α-Al2O3 (space group R-3c), interstitial Fe, charge state 0, 2 unpaired spins, defect concentration 1e20 cm⁻³, isotropic average; r²SCAN + T-matrix and Boltzmann transport (remark: this method missed its lab check; leaves out scattering by the defect's spin or reorientation; may not be converged in the phonon mesh); reduction of the lattice thermal conductivity at 300 K: 34 %; added thermal resistivity at 300 K: 13 m K/kW
rutile SnO2 (space group P42/mnm), La on Sn's site, charge -1, no free-carrier scattering, 1e20 defects/cm³, averaged over directions; PBEsol (partly with r²SCAN force constants) + T-matrix and Boltzmann transport (remark: the same calculation in r2SCAN missed its lab check on dopants that give free carriers; the defect's scattering is probably a little low); reduction of the lattice thermal conductivity at 300 K: 33 %; added thermal resistivity at 300 K: 13 m K/kW
cubic GaP, substitutional Ru on the Ga site, q = +1, defect density 1×10²⁰ cm⁻³, without phonon-carrier scattering; PBEsol (partly with r²SCAN force constants) + T-matrix and Boltzmann transport (remark: the same calculation in r2SCAN missed its lab check on dopants that give free carriers; the defect's scattering is probably a little low; from a small supercell, whose images affect the defect strongly); reduction of the lattice thermal conductivity at 300 K: 29 %; added thermal resistivity at 300 K: 4.2 m K/kW
zinc indium gallium oxide (ZnInGaO4) (space group R3m), substitutional K on the In site, modeled as ordered, 1 x 10^20 defects per cm^3 of charge -2, ignoring phonon scattering by free carriers, mean over all directions; HSE06 (partly with r²SCAN force constants) + T-matrix and Boltzmann transport (remark: the same calculation in r2SCAN missed its lab check on dopants that give free carriers; the defect's scattering is probably a little low; the real, disordered material conducts heat much less well; probably a little high, from the phonon mesh); reduction of the lattice thermal conductivity at 300 K: 13 %; added thermal resistivity at 300 K: 6.1 m K/kW
monoclinic Ga2O3, substitutional Nb on the Ga site, octahedral Ga site, charge state +1, 1 unpaired electron, no phonon–free-carrier scattering, 1×10²⁰ cm⁻³, direction-averaged; PBEsol (partly with r²SCAN force constants) + T-matrix and Boltzmann transport (remark: the same calculation in r2SCAN missed its lab check on dopants that give free carriers; the defect's scattering is probably a little low; leaves out scattering by the defect's spin or reorientation; probably a little high, from the phonon mesh); reduction of the lattice thermal conductivity at 300 K: 8.6 %; added thermal resistivity at 300 K: 5.6 m K/kW
B3 AlSb, substitutional Cl on the Sb site, neutral, off-site Cl, vacancy–interstitial-like, defect concentration 1×10²⁰ cm⁻³; PBEsol (partly with r²SCAN force constants) + T-matrix and Boltzmann transport (remark: the same calculation in r2SCAN missed its lab check; rough, as a distortion around the defect is nearly unstable); reduction of the lattice thermal conductivity at 300 K: 68 %; added thermal resistivity at 300 K: 51 m K/kW
zincblende InAs, substitutional Sn on the As site, charge state +1, 2 unpaired electrons, free-carrier scattering neglected, defect concentration 1 × 10²⁰ cm⁻³; PBEsol (partly with r²SCAN force constants) + T-matrix and Boltzmann transport (remark: the same calculation in r2SCAN missed its lab check on dopants that give free carriers; the defect's scattering is probably a little low; leaves out scattering by the defect's spin or reorientation; rough, as its electronic state depends on the k-points; the host's gap nearly or wholly closes in this functional); reduction of the lattice thermal conductivity at 300 K: 46 %; added thermal resistivity at 300 K: 42 m K/kW
zincblende ZnTe, substitutional N on the Te site, q = -1, defect density 1×10²⁰ cm⁻³, without phonon-carrier scattering; r²SCAN + T-matrix and Boltzmann transport (remark: this method missed its lab check on dopants that give free carriers; the defect's scattering is probably a little low); reduction of the lattice thermal conductivity at 300 K: 31 %; added thermal resistivity at 300 K: 25 m K/kW